Simulation summary

Task: estimate the r2SCAN+D3(BJ) result for W₂NbS₃Se₃ (Cm).
Answer: density of states within about 0.2 eV of the Fermi level 0.310 states/eV per atom

Q: What does PET-OMat-S (machine-learned potential) give for Ta4CoSi (I422) (-1.6% uniaxial strain along [110])?
A: The volume is 15.8 Å³ per atom.